Computed values

optB88-vdW gives C4H21NO6 in P2_1/m (remark: doubtful) a m_h* (harmonic average over directions) of 4.366 m0.